DFT results

Task: estimate the r2SCAN+rVV10 result for planar-constrained hexagonal h-AlN with 4.17% of the cations replaced by Be and 4.17% by Sn (stress-free, one quasi-random Al44Be2Sn2N48 cell).
Answer: effective coordination number of nitrogen 4.5 and mean bond length of nitrogen atoms 1.944 Å